r²SCAN predicts that PdPt₁₄Cu (Amm2) has a Bader volume averaged over Pd sites of 13.9 Å³, a Bader volume averaged over Pt sites of 15.5 Å³ and a Bader volume averaged over Cu sites of 10.3 Å³.
r²SCAN gives Ag₆S₂F₃ (P1̄) a Bader volume averaged over Ag sites of 18.3 Å³, a Bader volume averaged over S sites of 19.9 Å³ and a Bader volume averaged over F sites of 13.3 Å³.
r²SCAN gives V₄WMo₄ (I4/mmm) a Bader volume averaged over V sites of 11.0 Å³, a Bader volume averaged over W sites of 19.0 Å³ and a Bader volume averaged over Mo sites of 16.8 Å³.
r²SCAN predicts that V₄GeC₂P (P6̄m2) has a Bader volume averaged over V sites of 8.6 Å³, a Bader volume averaged over Ge sites of 18.6 Å³, a Bader volume averaged over C sites of 10.9 Å³ and a Bader volume averaged over P sites of 16.3 Å³.
r²SCAN+rVV10 gives Rb₆AuH₃Cl₂ (C2/m) a Bader volume averaged over Rb sites of 30.6 Å³, a Bader volume averaged over Au sites of 47.9 Å³, a Bader volume averaged over H sites of 22.9 Å³ and a Bader volume averaged over Cl sites of 39.0 Å³.
r²SCAN predicts that Mg₂Zr₂GaAl (P6̄m2) has a Bader volume averaged over Mg sites of 6.2 Å³, a Bader volume averaged over Zr sites of 20.2 Å³, a Bader volume averaged over Ga sites of 31.9 Å³ and a Bader volume averaged over Al sites of 32.2 Å³.
r²SCAN+U predicts that NiTiO₃ (P1) has a Bader volume averaged over Ni sites of 8.8 Å³, a Bader volume averaged over Ti sites of 6.9 Å³ and a Bader volume averaged over O sites of 11.6 Å³.
r²SCAN gives Sc₃Pd₁₂Zn (P4/mmm) a Bader volume averaged over Sc sites of 9.8 Å³, a Bader volume averaged over Pd sites of 17.1 Å³ and a Bader volume averaged over Zn sites of 11.5 Å³.
r²SCAN gives Y₂(CN₂)NBr (Cmmm) a Bader volume averaged over Y sites of 13.9 Å³, a Bader volume averaged over C sites of 6.0 Å³, a Bader volume averaged over N sites of 15.9 Å³ and a Bader volume averaged over Br sites of 31.2 Å³.
r²SCAN+rVV10 predicts that Ba₆Sb₂PSe (P2₁/c) has a Bader volume averaged over Ba sites of 34.5 Å³, a Bader volume averaged over Sb sites of 65.3 Å³, a Bader volume averaged over P sites of 42.5 Å³ and a Bader volume averaged over Se sites of 42.8 Å³.
r²SCAN+U gives NaUGeO₅ (C2/c) a Bader volume averaged over Na sites of 9.6 Å³, a Bader volume averaged over U sites of 15.4 Å³, a Bader volume averaged over Ge sites of 8.1 Å³ and a Bader volume averaged over O sites of 17.0 Å³.
r²SCAN+U predicts that CuIr2O6 (P321) has a Bader volume averaged over Cu sites of 7.6 Å³, a Bader volume averaged over Ir sites of 11.5 Å³ and a Bader volume averaged over O sites of 10.1 Å³.
r²SCAN gives ordered Hf₀.₅Zr₀.₅O₂ (P2₁) a Bader volume averaged over Hf sites of 9.8 Å³, a Bader volume averaged over Zr sites of 9.9 Å³ and a Bader volume averaged over O sites of 12.0 Å³.
r²SCAN gives Sr₅Pd₂Ag₂ (Cmce) a Bader volume averaged over Sr sites of 22.4 Å³, a Bader volume averaged over Pd sites of 38.7 Å³ and a Bader volume averaged over Ag sites of 45.8 Å³.
r²SCAN predicts that RbSrRu2O8 (C2/m) has a Bader volume averaged over Rb sites of 26.6 Å³, a Bader volume averaged over Sr sites of 17.8 Å³, a Bader volume averaged over Ru sites of 12.5 Å³ and a Bader volume averaged over O sites of 18.4 Å³.
r²SCAN predicts that KCa₂AtO₆ (R3) has a Bader volume averaged over K sites of 18.6 Å³, a Bader volume averaged over Ca sites of 12.7 Å³, a Bader volume averaged over At sites of 11.6 Å³ and a Bader volume averaged over O sites of 17.0 Å³.
r²SCAN+rVV10 gives SnAs₄Se₇ (P3̄m1) a Bader volume averaged over Sn sites of 21.4 Å³, a Bader volume averaged over As sites of 17.9 Å³ and a Bader volume averaged over Se sites of 27.2 Å³.
r²SCAN+rVV10 gives C5H4ClNO3S (P21/c) a Bader volume averaged over C sites of 9.7 Å³, a Bader volume averaged over H sites of 4.4 Å³, a Bader volume averaged over O sites of 17.1 Å³, a Bader volume averaged over N sites of 12.9 Å³, a Bader volume averaged over S sites of 4.8 Å³ and a Bader volume averaged over Cl sites of 24.5 Å³.
r²SCAN gives CaCu2 (Imma) a Bader volume averaged over Ca sites of 13.9 Å³ and a Bader volume averaged over Cu sites of 20.4 Å³.
r²SCAN predicts that CsK₂Tl₃F₆ (C2/m) has a Bader volume averaged over Cs sites of 33.8 Å³, a Bader volume averaged over K sites of 19.5 Å³, a Bader volume averaged over Tl sites of 29.7 Å³ and a Bader volume averaged over F sites of 16.7 Å³.
r²SCAN+rVV10 predicts that C₉H₉N (P2₁/c) has a Bader volume averaged over C sites of 11.5 Å³, a Bader volume averaged over H sites of 6.4 Å³ and a Bader volume averaged over N sites of 14.5 Å³.
r²SCAN predicts that AgZn₆Ga (R3̄) has a Bader volume averaged over Ag sites of 18.6 Å³, a Bader volume averaged over Zn sites of 14.2 Å³ and a Bader volume averaged over Ga sites of 17.2 Å³.
r²SCAN predicts that Y₂RhIr₃Si₄ (P4̄m2) has a Bader volume averaged over Y sites of 14.4 Å³, a Bader volume averaged over Rh sites of 18.5 Å³, a Bader volume averaged over Ir sites of 21.9 Å³ and a Bader volume averaged over Si sites of 12.6 Å³.
r²SCAN gives Ca3Pd2Si2 (Pbcm) a Bader volume averaged over Ca sites of 14.5 Å³, a Bader volume averaged over Pd sites of 25.8 Å³ and a Bader volume averaged over Si sites of 27.9 Å³.
r²SCAN+rVV10 predicts that NaCa2LaSe4 (P2/m) has a Bader volume averaged over Na sites of 9.5 Å³, a Bader volume averaged over Ca sites of 13.9 Å³, a Bader volume averaged over La sites of 21.9 Å³ and a Bader volume averaged over Se sites of 38.7 Å³.
r²SCAN+U predicts that AlCrNbO₆ (P4₂nm) has a Bader volume averaged over Al sites of 3.2 Å³, a Bader volume averaged over Cr sites of 6.8 Å³, a Bader volume averaged over Nb sites of 8.8 Å³ and a Bader volume averaged over O sites of 11.9 Å³.
r²SCAN gives Nb₂Ni₃Ir₃ (Pmmm) a Bader volume averaged over Nb sites of 11.6 Å³, a Bader volume averaged over Ni sites of 11.2 Å³ and a Bader volume averaged over Ir sites of 17.2 Å³.
r²SCAN predicts that Li₂GeWO₆ (R3) has a Bader volume averaged over Li sites of 3.2 Å³, a Bader volume averaged over Ge sites of 6.3 Å³, a Bader volume averaged over W sites of 8.8 Å³ and a Bader volume averaged over O sites of 13.5 Å³.
r²SCAN+rVV10 predicts that C₂₀H₂₂Br₂N₂O₂ (P1̄) has a Bader volume averaged over C sites of 10.3 Å³, a Bader volume averaged over H sites of 5.1 Å³, a Bader volume averaged over O sites of 20.3 Å³, a Bader volume averaged over N sites of 11.0 Å³ and a Bader volume averaged over Br sites of 39.9 Å³.
r²SCAN predicts that Li₄Ce₃Ge₄ (Immm) has a Bader volume averaged over Li sites of 3.5 Å³, a Bader volume averaged over Ce sites of 23.4 Å³ and a Bader volume averaged over Ge sites of 35.2 Å³.
r²SCAN+U predicts that La₃UO₇ (Cmcm) has a Bader volume averaged over La sites of 18.8 Å³, a Bader volume averaged over U sites of 15.9 Å³ and a Bader volume averaged over O sites of 15.2 Å³.
r²SCAN gives Rh₄ZnAl₃ (I4/mmm) a Bader volume averaged over Rh sites of 20.0 Å³, a Bader volume averaged over Zn sites of 10.2 Å³ and a Bader volume averaged over Al sites of 5.1 Å³.